Relaxed structures from a DFT study of these cases:
- a C vacancy with added 3 H near the interface of SiO2 on the polar faces of 4H-SiC
- a C vacancy near the interface of SiO2 on the polar faces of 4H-SiC

They can include metastable forms and reference structures, such as a clean host or a free molecule. Learned potentials proposed many of the starting structures, and made any amorphous part.

A periodic cell (C90H11O63Si120, net moment 1 μB), relaxed in r2SCAN:
284
Lattice="11.0972 0 0 -0.4268 11.089 0 -0.8096 0.6209 25.9901" pbc="T T T"
C 4.063 4.634 0.496
C 4.932 1.634 0.635
C 3.172 7.624 0.615
C 10.852 0.109 0.749
C 7.962 1.039 0.722
C 1.887 2.381 0.745
C 0.973 5.3 0.714
C 6.16 6.861 0.687
C 8.278 9.024 0.69
C 2.319 10.558 0.743
C 10.014 3.049 0.771
C 7.034 3.888 0.763
C 9.185 6.065 0.801
C 0.184 8.287 0.789
C 5.305 9.814 0.77
Si 3.626 2.897 1.221
Si 2.755 5.853 1.157
Si 6.598 2.173 1.333
Si 5.74 5.129 1.281
Si 7.855 7.319 1.341
Si 4.88 8.083 1.319
Si 1.896 8.816 1.328
Si 7.035 10.318 1.256
Si 4.035 11.041 1.347
Si 1.46 0.659 1.364
Si 0.606 3.577 1.368
Si 8.739 4.316 1.375
Si -0.224 6.584 1.422
Si 9.985 9.497 1.365
Si 9.635 1.362 1.48
C 3.621 2.898 3.149
C 2.752 5.843 3.112
C 1.47 0.666 3.245
C 6.598 2.149 3.22
C 0.619 3.607 3.247
C 8.738 4.356 3.248
C 5.731 5.111 3.182
C 7.877 7.317 3.224
C 4.881 8.069 3.204
C 1.905 8.804 3.217
C 10.002 9.519 3.248
C 7.037 10.309 3.178
C 4.036 11.033 3.227
C 9.606 1.385 3.315
C -0.22 6.571 3.276
Si 6.174 0.426 3.844
Si 3.186 1.176 3.84
Si 5.312 3.386 3.826
Si 2.339 4.127 3.804
Si 7.44 5.593 3.844
Si 4.45 6.338 3.812
Si 1.498 7.071 3.839
Si 6.593 8.569 3.827
Si 3.607 9.301 3.848
Si 0.213 1.894 3.908
Si 8.305 2.632 3.872
Si 10.447 4.843 3.879
Si 9.583 7.803 3.879
Si 0.621 10.025 3.869
Si 8.728 10.749 3.887
C 6.174 0.414 5.738
C 3.186 1.171 5.744
C 8.309 2.633 5.749
C 5.316 3.38 5.728
C 2.34 4.13 5.713
C 7.443 5.595 5.738
C 4.456 6.34 5.719
C 1.493 7.073 5.736
C 6.592 8.564 5.729
C 3.608 9.294 5.74
C 0.206 1.897 5.784
C 10.445 4.85 5.759
C 9.586 7.807 5.763
C 0.624 10.03 5.766
C 8.726 10.755 5.771
Si 6.599 2.139 6.346
Si 1.486 0.669 6.398
Si 9.585 1.395 6.379
Si 3.609 2.899 6.356
Si 0.641 3.63 6.373
Si 8.732 4.362 6.364
Si 5.731 5.109 6.357
Si 2.762 5.845 6.373
Si -0.215 6.578 6.365
Si 7.866 7.327 6.359
Si 4.886 8.063 6.364
Si 1.908 8.796 6.381
Si 10.013 9.532 6.394
Si 7.018 10.277 6.391
Si 4.038 11.015 6.36
C 6.611 2.134 8.226
C 8.735 4.359 8.242
C 5.727 5.107 8.245
C -0.213 6.584 8.243
C 7.863 7.333 8.237
C 1.487 0.674 8.292
C 9.585 1.394 8.253
C 3.6 2.903 8.254
C 0.646 3.632 8.252
C 2.758 5.844 8.272
C 4.887 8.061 8.261
C 1.908 8.797 8.272
C 10.014 9.538 8.28
C 7.016 10.282 8.288
C 4.033 10.998 8.256
Si 4.89 1.654 8.777
Si 7 3.859 8.84
Si 9.164 6.115 8.829
Si 7.886 0.92 8.919
Si 1.911 2.409 8.928
Si 10.042 3.111 8.85
Si 4.029 4.614 8.922
Si 1.052 5.351 8.91
Si 6.165 6.828 8.891
Si 3.188 7.567 8.916
Si 0.199 8.302 8.902
Si 8.299 9.047 8.906
Si 5.311 9.778 8.925
Si 2.334 10.519 8.917
Si -0.657 11.269 8.91
C 10.051 3.102 10.714
C 7.001 3.846 10.691
C 9.162 6.122 10.681
C 7.915 0.925 10.829
C 1.892 2.433 10.833
C 4.014 4.637 10.828
C 1.044 5.353 10.823
C 6.168 6.819 10.791
C 3.187 7.573 10.825
C 0.19 8.295 10.794
C 8.298 9.045 10.802
C 5.31 9.757 10.829
C 2.325 10.504 10.804
C -0.651 11.275 10.803
Si 8.738 4.359 11.117
H 5.567 1.01 11.267
Si 1.486 0.681 11.415
H 3.958 1.387 11.413
H 5.098 2.592 11.387
Si 5.766 5.083 11.398
Si -0.262 6.567 11.406
Si 7.881 7.299 11.397
Si 1.89 8.793 11.428
Si 10.017 9.546 11.404
Si 7.024 10.279 11.446
Si 9.61 1.428 11.459
Si 6.681 2.177 11.536
Si 0.594 3.636 11.463
Si 2.751 5.859 11.464
Si 4.901 8.043 11.472
Si 3.546 2.965 11.602
Si 4.008 10.928 11.563
C 8.739 4.337 12.844
C 1.489 0.682 13.276
C 5.813 5.073 13.284
C -0.287 6.54 13.31
C 7.9 7.271 13.295
C 1.877 8.797 13.307
C 10.019 9.562 13.276
C 7.023 10.279 13.338
C 9.596 1.454 13.443
C 0.562 3.633 13.422
C 2.775 5.863 13.377
C 4.917 8.046 13.419
C 6.648 2.175 13.458
C 3.563 2.945 13.546
C 4.021 10.953 13.468
Si 7.638 5.439 13.815
Si 8.376 2.884 13.927
Si 10.197 4.802 13.868
Si 4.549 6.293 13.939
Si 1.416 7.078 13.916
Si 9.595 7.819 13.862
Si 0.62 10.049 13.899
Si 8.733 10.78 13.943
Si 6.177 0.416 14.001
Si 3.166 1.146 13.996
Si 0.234 1.878 14.005
Si 5.354 3.414 14.003
Si 6.66 8.524 13.975
Si 2.229 4.211 14.088
Si 3.554 9.199 14.069
C 8.736 4.424 15.172
H 1.255 7.153 15.363
O 9.534 7.952 15.495
O 0.665 10.216 15.548
O 6.062 0.405 15.618
O 2.957 1.019 15.628
O 5.529 3.635 15.634
O 4.775 6.161 15.573
O 6.983 8.566 15.611
O 8.732 10.523 15.577
O 0.433 1.666 15.668
O 1.942 4.51 15.696
O 3.314 8.915 15.68
Si 8.481 9.012 16.147
Si 1.526 0.546 16.244
H 8.722 4.475 16.258
Si 5.173 4.92 16.551
H 10.4 1.768 17.105
Si 2.376 5.134 17.134
O 2.424 6.749 17.146
Si 3.072 8.239 17.147
Si 6.22 0.741 17.173
O 7.444 1.783 17.327
O 3.859 4.561 17.423
O 6.253 5.302 17.686
O 8.741 8.962 17.716
O 4.882 1.454 17.765
O 4.539 8.172 17.81
O 1.212 11.51 17.846
O 6.078 10.406 17.907
O 10.014 1.542 17.963
O 2.091 9.114 18.093
Si 8.601 2.159 18.392
O 1.485 4.573 18.361
O 8.711 3.782 18.523
O 8.943 6.486 18.711
Si 5.57 9.062 18.665
Si 8.383 7.991 18.954
Si 1.471 10.335 18.959
O 6.772 8.064 19.075
Si 4.554 2.213 19.163
O 2.99 2.593 19.3
Si 5.875 5.043 19.282
O 5.484 3.485 19.43
Si 8.697 5.081 19.494
Si 1.877 3.691 19.678
O 0.053 10.024 19.657
O 8.153 1.457 19.782
H 4.823 5.93 19.768
O 4.83 9.543 20.005
O 0.525 2.983 20.224
O 7.226 5.232 20.156
O 2.492 10.681 20.191
O 4.971 1.159 20.308
O 9.042 8.593 20.288
O 9.804 4.871 20.646
Si 4.047 10.765 20.69
Si 10.084 9.701 20.826
O 2.432 4.644 20.898
Si 8.661 1.173 21.284
Si -0.523 3.605 21.308
O 9.248 10.995 21.32
O 9.506 2.485 21.738
O 1.05 6.705 21.75
O -0.231 9.037 22.08
O 7.343 0.932 22.213
Si 1.645 5.254 22.184
O 4.51 10.667 22.241
O 0.4 4.229 22.509
Si 0.193 7.644 22.754
Si 5.619 11.525 23.073
O 9.962 6.802 23.194
O 2.525 5.525 23.515
O 5.223 1.578 23.833
O 1.14 7.919 24.045
O 8.832 4.462 24.089
O 4.098 3.703 24.211
O 9.772 2.034 24.31
O 5.083 5.988 24.302
O 3.937 8.18 24.258
O 6.679 8.247 24.265
O 2.39 10.115 24.322
O 8.709 10.377 24.321
O 6.16 10.654 24.309
O 0.001 11.235 24.32
O 2.62 1.583 24.354
Si 9.59 5.879 24.461
Si 3.679 5.18 24.602
Si 4.071 2.208 24.742
Si 5.324 7.513 24.809
Si 2.443 8.56 24.757
Si 7.318 9.669 24.827
Si 1.5 11.317 24.891
Si 9.635 11.625 24.875
Si 8.801 3.123 25.034
O 7.45 2.139 25.313
O -0.094 5.665 25.274
O 8.548 6.767 25.343
H 0.996 3.013 25.639
H 6.256 4.498 25.658
H -0.647 8.861 25.683
H 4.463 10.445 25.668

A periodic cell (C90H11O63Si120, charge +3), relaxed in HSE06:
284
Lattice="11.0972 0 0 -0.4268 11.089 0 -0.8096 0.6209 25.9901" pbc="T T T"
C 4.078 4.639 0.502
C 4.947 1.64 0.642
C 3.187 7.63 0.622
C 7.982 1.047 0.723
C 0.985 5.304 0.715
C 6.174 6.87 0.694
C 8.294 9.033 0.698
C 10.869 0.114 0.762
C 1.903 2.385 0.754
C 10.03 3.052 0.787
C 7.051 3.894 0.769
C 9.202 6.072 0.799
C 0.2 8.294 0.803
C 5.323 9.822 0.776
C 2.334 10.564 0.753
Si 2.768 5.859 1.145
Si 3.644 2.903 1.21
Si 7.054 10.329 1.248
Si 6.614 2.178 1.325
Si 5.755 5.137 1.267
Si 7.872 7.327 1.331
Si 4.894 8.091 1.31
Si 1.913 8.824 1.325
Si 4.05 11.047 1.339
Si 1.475 0.664 1.361
Si 0.621 3.582 1.366
Si 8.758 4.324 1.368
Si -0.209 6.589 1.422
Si 9.999 9.503 1.364
Si 9.654 1.364 1.482
C 2.768 5.852 3.115
C 6.619 2.156 3.222
C 3.638 2.903 3.15
C 8.76 4.366 3.249
C 5.751 5.12 3.182
C 7.896 7.328 3.226
C 4.898 8.079 3.206
C 1.923 8.813 3.225
C 7.055 10.315 3.181
C 4.054 11.039 3.229
C 1.486 0.671 3.252
C 9.626 1.389 3.324
C 0.637 3.612 3.256
C -0.203 6.578 3.285
C 10.019 9.526 3.258
Si 6.193 0.43 3.824
Si 3.201 1.178 3.815
Si 8.331 2.64 3.848
Si 5.333 3.393 3.793
Si 2.356 4.133 3.78
Si 7.465 5.603 3.817
Si 4.468 6.351 3.784
Si 1.512 7.083 3.821
Si 6.611 8.578 3.811
Si 3.625 9.309 3.835
Si 0.233 1.899 3.899
Si 10.468 4.85 3.868
Si 9.6 7.811 3.87
Si 0.636 10.032 3.862
Si 8.745 10.754 3.878
C 6.192 0.422 5.729
C 3.201 1.167 5.735
C 8.342 2.645 5.733
C 5.339 3.389 5.709
C 2.36 4.136 5.71
C 7.479 5.607 5.725
C 4.474 6.354 5.711
C 1.504 7.091 5.734
C 6.607 8.572 5.729
C 3.624 9.304 5.745
C 0.228 1.902 5.789
C 10.472 4.857 5.764
C 9.604 7.815 5.767
C 0.64 10.037 5.775
C 8.742 10.76 5.775
Si 6.639 2.149 6.285
Si 3.627 2.887 6.28
Si 8.76 4.368 6.339
Si 5.772 5.126 6.27
Si 2.768 5.867 6.305
Si 7.885 7.34 6.341
Si 4.905 8.079 6.347
Si 4.058 11.022 6.332
Si 1.5 0.673 6.384
Si 9.606 1.4 6.355
Si 0.661 3.632 6.358
Si -0.2 6.587 6.351
Si 1.925 8.81 6.372
Si 10.028 9.538 6.383
Si 7.034 10.284 6.37
C 9.606 1.398 8.247
C 6.658 2.15 8.161
C 3.639 2.89 8.232
C 8.761 4.369 8.24
C 5.777 5.134 8.204
C -0.19 6.589 8.244
C 7.876 7.342 8.234
C 1.506 0.682 8.304
C 0.675 3.63 8.26
C 2.761 5.866 8.257
C 4.898 8.079 8.27
C 1.927 8.807 8.286
C 10.026 9.543 8.284
C 7.024 10.291 8.288
C 4.05 11.027 8.255
Si 4.067 4.649 8.509
Si 4.976 1.664 8.708
Si 10.063 3.109 8.834
Si 7.033 3.859 8.782
Si 9.181 6.129 8.81
Si 7.906 0.927 8.869
Si 1.931 2.405 8.924
Si 1.055 5.346 8.905
Si 6.181 6.86 8.879
Si 3.205 7.583 8.916
Si 0.21 8.309 8.895
Si 8.308 9.055 8.895
Si 5.317 9.804 8.907
Si 2.352 10.533 8.902
Si -0.647 11.269 8.899
H 3.86 3.981 10.111
H 5.239 1.721 10.201
C 10.053 3.092 10.707
C 6.975 3.856 10.655
C 9.161 6.131 10.667
C 7.877 0.924 10.81
C 1.048 5.335 10.826
C 6.148 6.82 10.787
C 3.189 7.537 10.837
C 0.184 8.295 10.793
C 8.275 9.049 10.798
C 5.283 9.833 10.841
C 2.318 10.525 10.814
C -0.673 11.266 10.803
C 1.905 2.4 10.867
Si 8.761 4.377 11.085
C 4.032 4.493 11.073
Si 1.447 0.661 11.445
Si 5.79 5.085 11.438
Si -0.265 6.564 11.409
Si 7.875 7.299 11.395
Si 1.871 8.762 11.447
Si 9.997 9.534 11.406
Si 9.618 1.426 11.471
Si 6.888 2.264 11.537
Si 0.58 3.629 11.483
Si 2.716 5.835 11.526
Si 4.884 8.039 11.498
Si 7.015 10.279 11.464
H 4.303 1.589 11.661
Si 3.914 10.784 11.654
Si 3.404 2.886 11.846
C 8.709 4.323 12.811
C 1.464 0.664 13.298
C 5.802 5.069 13.298
C -0.307 6.522 13.306
C 7.882 7.256 13.284
C 1.856 8.782 13.318
C 9.995 9.547 13.267
C 7.003 10.271 13.338
C 9.566 1.441 13.442
C 6.562 2.16 13.366
C 0.536 3.617 13.43
C 2.754 5.847 13.417
C 4.9 8.04 13.427
C 3.989 10.938 13.493
C 3.513 2.915 13.698
Si 7.621 5.432 13.811
Si 8.363 2.879 13.906
Si 10.171 4.788 13.854
Si 1.384 7.067 13.947
Si 9.572 7.806 13.864
Si 0.583 10.028 13.921
Si 6.16 0.396 14.005
Si 0.21 1.86 14.034
Si 5.331 3.426 14.045
Si 4.536 6.288 13.97
Si 6.652 8.51 13.985
Si 8.715 10.755 13.956
Si 3.117 1.098 14.095
Si 3.522 9.155 14.113
Si 2.165 4.218 14.171
C 8.697 4.407 15.139
H 1.213 7.157 15.391
O 9.513 7.931 15.484
O 6.056 0.494 15.597
O 5.579 3.646 15.64
O 4.788 6.147 15.577
O 6.978 8.551 15.599
O 0.595 10.189 15.555
O 8.715 10.495 15.571
O 2.918 0.911 15.692
O 0.428 1.652 15.672
O 1.823 4.538 15.734
O 3.282 8.888 15.696
H 8.678 4.433 16.225
Si 8.471 8.989 16.165
Si 1.46 0.495 16.299
Si 5.161 4.913 16.582
O 2.411 6.743 17.139
Si 6.218 0.756 17.189
H 10.44 1.922 17.193
Si 2.335 5.135 17.175
Si 3.05 8.231 17.193
O 7.463 1.762 17.331
O 3.812 4.518 17.357
O 6.21 5.307 17.719
O 8.738 8.934 17.719
O 4.888 1.476 17.767
O 4.521 8.172 17.82
O 6.044 10.388 17.849
O 1.148 11.472 17.883
O 10.017 1.577 17.983
O 2.06 9.108 18.103
Si 8.595 2.17 18.419
O 1.472 4.584 18.406
O 8.677 3.795 18.506
O 8.922 6.48 18.727
Si 5.557 9.068 18.669
Si 8.368 7.982 18.979
Si 1.442 10.306 19.009
O 6.758 8.072 19.061
Si 4.533 2.215 19.177
O 2.969 2.591 19.282
Si 5.856 5.044 19.329
O 5.45 3.492 19.438
Si 8.684 5.073 19.511
Si 1.871 3.681 19.715
O 0.031 9.986 19.687
O 8.153 1.46 19.795
H 4.802 5.935 19.806
O 4.828 9.566 19.996
O 0.524 2.971 20.245
O 7.216 5.223 20.177
O 2.48 10.658 20.211
O 4.939 1.156 20.31
O 9.012 8.591 20.306
O 9.795 4.842 20.644
Si 4.034 10.763 20.707
O 2.441 4.629 20.92
Si 10.06 9.684 20.86
Si 8.658 1.168 21.299
Si -0.525 3.594 21.326
O 9.233 10.985 21.332
O 9.509 2.472 21.755
O 1.066 6.701 21.765
O -0.249 9.02 22.102
O 7.336 0.931 22.215
Si 1.649 5.248 22.198
O 4.513 10.666 22.246
O 0.399 4.231 22.515
Si 0.205 7.635 22.766
Si 5.623 11.52 23.077
O 9.984 6.787 23.212
O 2.53 5.511 23.529
O 5.233 1.568 23.848
O 8.832 4.468 24.12
O 1.154 7.922 24.054
O 4.13 3.707 24.227
O 9.782 2.039 24.329
O 5.094 5.996 24.317
O 3.951 8.189 24.272
O 6.699 8.247 24.285
O 2.403 10.123 24.336
O 8.724 10.382 24.342
O 6.172 10.653 24.314
O 0.013 11.243 24.337
O 2.63 1.595 24.372
Si 9.602 5.878 24.475
Si 3.695 5.182 24.598
Si 4.085 2.212 24.741
Si 5.336 7.521 24.808
Si 2.456 8.568 24.754
Si 7.332 9.674 24.828
Si 1.513 11.326 24.893
Si 9.648 11.631 24.882
Si 8.812 3.123 25.046
O 7.467 2.141 25.343
O -0.089 5.658 25.302
O 8.579 6.778 25.364
H 1.01 3.013 25.65
H 6.272 4.506 25.664
H -0.63 8.869 25.698
H 4.483 10.453 25.673

A periodic cell (C90H11O63Si120, charge +3), relaxed in HSE06:
284
Lattice="11.0972 0 0 -0.4268 11.089 0 -0.8096 0.6209 25.9901" pbc="T T T"
C 4.067 4.618 0.504
C 4.936 1.619 0.641
C 3.176 7.606 0.62
C 7.969 1.026 0.722
C 0.973 5.284 0.715
C 6.164 6.846 0.694
C 8.28 9.009 0.696
C 10.855 0.094 0.759
C 1.891 2.364 0.755
C 10.017 3.032 0.788
C 7.037 3.872 0.771
C 9.189 6.049 0.802
C 0.186 8.271 0.798
C 5.311 9.797 0.774
C 2.322 10.541 0.75
Si 2.758 5.836 1.148
Si 3.633 2.883 1.211
Si 7.041 10.306 1.247
Si 6.601 2.157 1.327
Si 5.743 5.115 1.274
Si 7.859 7.303 1.335
Si 4.883 8.065 1.311
Si 1.9 8.798 1.319
Si 4.039 11.024 1.336
Si 1.462 0.641 1.357
Si 0.609 3.562 1.366
Si 8.742 4.301 1.374
Si -0.221 6.568 1.423
Si 9.984 9.48 1.358
Si 9.638 1.344 1.48
C 2.756 5.826 3.115
C 1.472 0.646 3.249
C 6.603 2.133 3.224
C 3.626 2.881 3.151
C 5.736 5.095 3.187
C 7.881 7.3 3.231
C 4.887 8.049 3.205
C 1.908 8.781 3.217
C 7.042 10.291 3.18
C 4.042 11.012 3.226
C 9.606 1.367 3.325
C 0.622 3.592 3.258
C 8.739 4.341 3.257
C -0.217 6.555 3.286
C 10.002 9.501 3.252
Si 6.181 0.407 3.823
Si 3.19 1.157 3.807
Si 5.321 3.372 3.802
Si 2.346 4.112 3.783
Si 7.442 5.578 3.837
Si 4.454 6.321 3.799
Si 1.503 7.05 3.828
Si 6.597 8.553 3.812
Si 3.611 9.276 3.823
Si 0.622 9.998 3.843
Si 0.213 1.876 3.886
Si 8.308 2.617 3.86
Si 10.445 4.83 3.864
Si 9.585 7.785 3.87
Si 8.73 10.73 3.876
C 6.178 0.397 5.728
C 3.19 1.148 5.726
C 5.332 3.367 5.719
C 2.347 4.11 5.713
C 7.446 5.579 5.748
C 4.46 6.319 5.723
C 1.499 7.047 5.741
C 6.595 8.549 5.73
C 3.608 9.262 5.722
C 0.206 1.877 5.78
C 8.314 2.619 5.754
C 10.438 4.84 5.76
C 9.588 7.789 5.768
C 0.623 9.993 5.754
C 8.73 10.738 5.774
Si 1.482 0.625 6.313
Si 6.608 2.12 6.315
Si 3.633 2.881 6.285
Si 0.631 3.624 6.308
Si 5.736 5.095 6.344
Si 7.869 7.313 6.346
Si 4.891 8.043 6.341
Si 4.041 10.976 6.298
Si 9.581 1.377 6.362
Si 8.729 4.346 6.356
Si 2.772 5.826 6.362
Si -0.211 6.565 6.353
Si 1.915 8.768 6.356
Si 10.01 9.511 6.377
Si 7.021 10.261 6.369
C 6.603 2.118 8.216
C 3.63 2.861 8.239
C 0.64 3.623 8.233
C -0.205 6.564 8.246
C 7.866 7.322 8.239
C 4.032 10.953 8.188
C 1.476 0.619 8.258
C 9.58 1.383 8.26
C 8.737 4.343 8.261
C 5.728 5.088 8.258
C 2.77 5.815 8.287
C 4.891 8.04 8.259
C 1.912 8.773 8.269
C 10.015 9.524 8.279
C 7.019 10.275 8.288
Si 1.897 2.353 8.522
Si 4.906 1.568 8.709
Si 10.04 3.092 8.849
Si 6.997 3.841 8.823
Si 9.168 6.11 8.818
Si 7.873 0.915 8.898
Si 4.042 4.591 8.924
Si 1.064 5.345 8.909
Si 6.172 6.819 8.881
Si 3.197 7.548 8.905
Si 0.2 8.289 8.887
Si 8.3 9.038 8.895
Si 5.314 9.759 8.875
Si 2.353 10.489 8.861
Si -0.677 11.25 8.896
H 2.384 2.847 10.13
H 4.937 1.318 10.198
C 10.084 3.104 10.725
C 6.975 3.856 10.699
C 9.169 6.136 10.676
C 7.854 0.949 10.844
C 1.059 5.351 10.832
C 6.177 6.839 10.79
C 3.198 7.577 10.826
C 0.197 8.309 10.787
C 8.3 9.068 10.799
C 5.321 9.797 10.809
C 2.341 10.548 10.774
C -0.645 11.294 10.799
C 4.042 4.619 10.868
C 1.996 2.457 11.087
Si 8.768 4.383 11.109
Si 1.49 0.674 11.443
Si 5.777 5.121 11.428
Si -0.255 6.579 11.409
Si 7.892 7.318 11.397
Si 1.886 8.781 11.428
Si 10.02 9.555 11.405
Si 9.627 1.446 11.49
Si 2.755 5.871 11.491
Si 4.905 8.038 11.482
Si 7.032 10.288 11.466
Si 6.879 2.298 11.633
Si 0.591 3.681 11.55
Si 3.965 10.736 11.572
H 4.806 2.166 11.668
Si 3.598 3.096 11.853
C 8.745 4.344 12.837
C 1.492 0.703 13.287
C 5.823 5.099 13.301
C -0.281 6.558 13.306
C 7.907 7.286 13.285
C 1.882 8.826 13.297
C 10.023 9.579 13.267
C 7.027 10.296 13.341
C 2.779 5.884 13.398
C 4.923 8.075 13.415
C 4.032 11.028 13.395
C 9.6 1.469 13.46
C 6.644 2.207 13.473
C 0.556 3.661 13.47
C 3.577 3.002 13.715
Si 7.647 5.463 13.814
Si 10.197 4.834 13.884
Si 1.415 7.105 13.927
Si 9.598 7.838 13.864
Si 0.613 10.066 13.914
Si 6.196 0.433 14.01
Si 3.154 1.168 14.042
Si 0.24 1.895 14.04
Si 8.409 2.915 13.96
Si 4.556 6.322 13.966
Si 6.675 8.536 13.984
Si 8.742 10.782 13.961
Si 5.386 3.474 14.107
Si 3.549 9.201 14.078
Si 2.203 4.268 14.182
C 8.736 4.464 15.165
H 1.254 7.207 15.371
O 9.539 7.96 15.483
O 0.636 10.224 15.546
O 6.023 0.454 15.601
O 2.964 0.947 15.641
O 4.804 6.202 15.577
O 6.997 8.569 15.598
O 8.733 10.516 15.575
O 0.472 1.685 15.673
O 5.636 3.72 15.696
O 1.851 4.594 15.741
O 3.316 8.957 15.668
Si 8.488 9.008 16.165
Si 1.515 0.532 16.279
H 8.716 4.51 16.25
Si 5.184 4.993 16.61
O 2.423 6.804 17.122
Si 6.226 0.76 17.184
H 10.466 1.939 17.208
Si 2.354 5.196 17.18
Si 3.077 8.286 17.167
O 7.477 1.765 17.301
O 3.833 4.589 17.374
O 8.744 8.943 17.719
O 4.902 1.486 17.765
O 6.216 5.398 17.757
O 4.547 8.208 17.794
O 1.616 0.427 17.865
O 6.077 10.408 17.864
O 10.023 1.59 17.985
O 2.094 9.161 18.084
Si 8.594 2.176 18.407
O 1.492 4.639 18.41
O 8.664 3.801 18.505
O 8.921 6.483 18.72
Si 5.574 9.089 18.67
Si 8.377 7.987 18.976
Si 1.461 10.347 18.996
O 6.768 8.092 19.08
Si 4.552 2.241 19.169
O 2.991 2.63 19.262
O 5.476 3.516 19.414
Si 5.867 5.076 19.357
Si 8.688 5.08 19.51
Si 1.889 3.713 19.705
O 0.049 10.013 19.672
O 8.147 1.461 19.782
H 4.809 5.943 19.868
O 4.822 9.588 19.984
O 0.544 2.989 20.223
O 7.231 5.238 20.201
O 2.485 10.697 20.208
O 4.948 1.187 20.31
O 9.041 8.59 20.295
O 9.81 4.846 20.631
Si 4.041 10.792 20.7
Si 10.08 9.693 20.845
O 2.455 4.642 20.925
Si 8.663 1.17 21.285
Si -0.511 3.595 21.309
O 9.239 10.987 21.315
O 9.523 2.471 21.732
O 1.057 6.697 21.765
O -0.239 9.021 22.091
O 7.348 0.935 22.213
Si 1.649 5.25 22.2
O 4.519 10.681 22.238
O 0.405 4.223 22.508
Si 0.194 7.632 22.764
Si 5.632 11.524 23.075
O 9.972 6.785 23.214
O 2.522 5.514 23.536
O 5.239 1.567 23.852
O 8.829 4.451 24.118
O 1.138 7.912 24.056
O 4.1 3.69 24.223
O 9.768 2.019 24.323
O 5.088 5.972 24.319
O 3.941 8.164 24.27
O 6.685 8.23 24.282
O 2.397 10.102 24.336
O 8.718 10.358 24.342
O 6.171 10.642 24.306
O 0.004 11.227 24.335
O 2.627 1.569 24.367
Si 9.592 5.865 24.473
Si 3.684 5.166 24.602
Si 4.076 2.194 24.74
Si 5.327 7.498 24.809
Si 2.446 8.546 24.753
Si 7.322 9.655 24.825
Si 1.505 11.303 24.89
Si 9.637 11.611 24.878
Si 8.802 3.106 25.044
O 7.458 2.123 25.343
O -0.1 5.643 25.301
O 8.562 6.754 25.366
H 0.999 2.995 25.65
H 6.259 4.486 25.666
H -0.647 8.843 25.693
H 4.473 10.426 25.671
